First-principles data

When oxygen vacancy occupied by one hydrogen atom in low-density amorphous InGaZnO4 (ρ = 5.53 g/cm³) (-1 charge state, H–Ga and H–Zn bond lengths 1.72 and 1.79 Å, shortest H···O distance 2.72 Å) is calculated with DFT (r2SCAN) (remark: a learned potential made the glass; this method's wavenumbers just missed their lab check), the highest harmonic vibrational frequency of H is 1488 1/cm and the QTAIM charge of H is -0.49 e.